- SrFeO2Cl [C2/m]: r2SCAN+U total magnetic moment per atom 0.00 μB per atom
- Ni7Pd [Fm-3m]: hybrid DFT (HSE06) theoretical E_g 0.00 eV
- Mn2RuGe [F-43m]: DFT (r2SCAN) average Bader volume of Mn 11.0 Å³, average Bader volume of Ru 17.2 Å³, average Bader volume of Ge 14.7 Å³
- orthorhombic Ta5Ga13 [Cmmm, #65]: DFT (r2SCAN) interband ε_2 at 3 eV 25, interband ε_2 at 5 eV 18
- monoclinic Mg3Ir4Al7 [C2/m, #12]: DFT (r2SCAN) Ir 5d contribution to N(E_F) in states per eV per Ir atom 0.34, Al 3p contribution to N(E_F) in states per eV per Al atom 0.30
- monoclinic CrVSe4 [P2/m, #10]: r2SCAN+rVV10 V/N 20.9 Å³ per atom
- monoclinic BiNbO4 [C2/c, #15]: DFT (r2SCAN) n-type DOS effective mass 3.1 m_e, effective density of states for electrons at room temperature 1.4e+20 per cm³, ΔE to next CB 0.39 eV, hole mass 0.89 m_e, density-of-states mass m_d* for holes 2.0 m_e, effective valence band density of states (300 K) 7.2e+19 per cm³
- monoclinic Ag3PdSc3O8 [C2/m, #12]: DFT (r2SCAN) C44 8.1 GPa, C55 7.2 GPa, C66 67.7 GPa, C15 -9.4 GPa, C25 -6.3 GPa, C35 -24.1 GPa
- orthorhombic BaPtPuS3 [Cmcm, #63]: DFT (r2SCAN) ΔE_f -1.75 eV per atom
- TlC3H2S [P-1]: DFT (r2SCAN) ΔE_f -0.05 eV per atom
- tetragonal Al2CS [P-4m2, #115]: r2SCAN shifted to the HSE06 gap RI (long-wavelength limit) 2.45, optical permittivity ε_opt 6.01, RI at 589 nm 2.57, static electronic birefringence 0.051, birefringence (λ = 589 nm) 0.044, threshold energy for direct absorption of 1 per micrometer 2.81 eV
- tetragonal ZrNbGa [P4/nmm, #129]: DFT (r2SCAN) V/N 18.9 Å³ per atom